DFT (PBEsol) gives the (10-10) surface of SrRh2 in P63/mmc (4.7 Å film) a workfunction of 2.60 eV. vdW-DF-cx predicts that a (001) slab of tetragonal TiGa₂ intermetallic in I4₁/amd (film 18.1 angstroms in thickness) has a density of electronic states g(E) within roughly 0.2 eV on either side of the Fermi level of 0.405 states/eV per atom. HSE06 hybrid DFT gives rhombohedral Pd₆Ga₈Al intermetallic in R3̄ a theoretical band gap E_g of 0.00 eV. r2SCAN meta-GGA predicts that the (001) surface of YWN3 in Cmcm (12.0 Å film) has an electron affinity (EA) of 4.80 eV. r²SCAN+rVV10 gives olivine-type CoPO₄ (remark: not the ground state) a theoretical largest energy gap near the Fermi level of 0.823 eV and a theoretical occupied-unoccupied gap of 0.823 eV. r²SCAN+D3(BJ)-ATM predicts that Te substituting for Se in TiSe in P-6m2 (1 in 18) has a substitution energy E_sub of 1.54 eV. r2SCAN meta-GGA predicts that monoclinic Hg₂Mg₂SeS₃ in Pm has an isotropic shear modulus μ (Hill approximation) of 17.11 GPa, a Young's modulus (Voigt–Reuss–Hill average) of 46.60 GPa, a mixing energy relative to MgHgSe₂ and MgHgS₂ in the Pmn21 structure of 14.94 meV atom⁻¹, a Poisson's ratio (Voigt–Reuss–Hill average) of 0.362, a polycrystalline P-wave velocity of 3.913 km/s and an isotropic aggregate V_S of 1.821 km/s. DFT (PBEsol) gives Ag2C2N2TeS in Pmn21 a theoretical band gap E_g of 1.62 eV. SCAN+rVV10 gives hexagonal yttrium iron telluride Y₆FeTe₂ in P6̄2m a density of electronic states g(E) within roughly 0.4 eV on either side of the Fermi level of 0.859 states/eV per atom, a near-E_F spin polarization of 9.41 % and a largest atomic spin magnetic moment of 2.525 μB. optB86b-vdW gives Ni_{Cr} in hexagonal tungsten molybdenum chromium carbide WMoCrC₃ in P6̄ (1-in-6 replacement) a density of electronic states g(E) within roughly 0.4 eV on either side of the Fermi level of 0.368 states/eV per atom. r2SCAN meta-GGA predicts that a (112̄0) slab of trigonal CoNiCu₂ intermetallic in P3m1 (film 5.0 angstroms in thickness) has a magnetization M of 0.66 μB/atom. r²SCAN-L predicts that orthorhombic Mg₃ZrPt₂ intermetallic in Pmc2₁ has a density of electronic states g(E) within roughly 0.4 eV on either side of the Fermi level of 0.514 states/eV per atom. SCAN predicts that a (101̄0) slab of trigonal Ta₂Nb intermetallic in P3̄m1 (film 8.0 angstroms in thickness) has a workfunction of 3.94 eV. HSE06 hybrid DFT predicts that Cr_{Pt}⁰ (next to 4 Hf and 8 Pt) in tetragonal HfCrPt₆ intermetallic in P4/mmm (32-atom supercell, referenced to the pure elements) (remark: doubtful: it includes the strain energy of another functional's geometry) has an energy of formation of 0.87 eV. MACE-MPA-0 (machine-learned potential) gives tetragonal RhNiCu₄ intermetallic in P4/mmm an isotropic shear modulus μ (Hill approximation) of 57.84 GPa, a Young's modulus (Voigt–Reuss–Hill average) of 153.7 GPa, a single-crystal elastic constant C11 of 245.6 GPa, a single-crystal elastic constant C12 of 85.80 GPa, a single-crystal elastic constant C13 of 131.0 GPa and a single-crystal elastic constant C33 of 169.5 GPa. HSE06 hybrid DFT predicts that hexagonal tantalum tin selenide TaSnSe₂ in P6₃/mmc has a theoretical band gap E_g of 0.00 eV.